DFT results

When Al2GeSe (space group I-42d) (under biaxial strain of +1% in the (001) plane) is calculated with HSE, the calculated electronic band gap is 1.92 eV.
When HfSc2N (space group Immm) is calculated with HSE, the calculated electronic band gap is 0.00 eV.
When KAuI2 (space group C2/m) is calculated with HSE, the calculated electronic band gap is 4.21 eV.
We ran HSE on PbCs2F6 (space group P-3m1) and found that its calculated electronic band gap is 5.95 eV.
We ran HSE on SnZn2Cs2Te4 (space group C2/m) (keeping the Cs2Cd2SnTe4 lattice) and found that its calculated electronic band gap is 0.98 eV.
We ran r2SCAN+SOC on Cu5Au3 (space group Cmmm) (at 6 GPa) and found that its calculated electronic band gap is 0.00 eV.
When ordered Li0.25Na0.75I (space group I-42m) is calculated with GGA-PBEsol, the calculated electronic band gap is 3.80 eV.
When GaAl4P5 (space group I-4) is calculated with LMBJ, the calculated electronic band gap is 2.39 eV.
When GaInZn2Ag4 (space group Cmmm) (+1.5% [001] uniaxial strain) is calculated with PBEsol+D3(BJ), the calculated electronic band gap is 0.00 eV.
When W3Mo5 (space group C2) (on the lattice of Ta3Mo5) is calculated with HSE, the calculated electronic band gap is 0.00 eV.
We ran GGA-PBEsol on V2HfBaO8 (space group P-3m1) and found that its calculated electronic band gap is 3.13 eV.
When BaGe3Si (space group I4mm) is calculated with HSE, the calculated electronic band gap is 0.00 eV.
When RhRuCa2N2 (space group Pmmm) is calculated with HSE, the calculated electronic band gap is 0.00 eV.
When Au3Pd5Pt4 (space group Cm) is calculated with HSE12, the calculated electronic band gap is 0.00 eV.
We ran LMBJ on TaSr2NO3 (space group Cmcm) (under biaxial strain of -2.4% in the (010) plane) and found that its calculated electronic band gap is 2.10 eV.
When P2Se (space group C2/m) is calculated with r2SCAN+D3(BJ), the calculated electronic band gap is 0.50 eV.
We ran PBEsol+SOC on Ti2V3CN4 (space group P-6m2) and found that its calculated electronic band gap is 0.00 eV.
We ran PBEsol+D3 on Ga2In3AgS4Se4 (space group P-4) and found that its calculated electronic band gap is 0.31 eV.
When ordered Cd0.8Mg0.2S (space group I-4m2) is calculated with HSE, the calculated electronic band gap is 2.47 eV.
When gallium orthoniobate (GaNbO4) (space group Cmcm) is calculated with HISS, the calculated electronic band gap is 6.04 eV.
Experiment gives unstrained HfO2 (monoclinic, P21/c) a band gap of 5.7 eV. We ran HISS+SOC on baddeleyite-type hafnium(IV) oxide (sheared by +3% between the [100] and [010] axes) and found that its calculated electronic band gap is 6.52 eV.
When PtIrRuV (space group Pmmm) is calculated with vdW-DF2, the calculated electronic band gap is 0.00 eV.
When B3AlP3As (space group Amm2) (at 1.5 GPa) is calculated with rSCAN (remark: doubtful: the gap is so narrow that the bands may be crossed or inverted), the calculated electronic band gap is 0.10 eV.
When Zn4S2SeTe (space group I-4) is calculated with HSE, the calculated electronic band gap is 2.56 eV.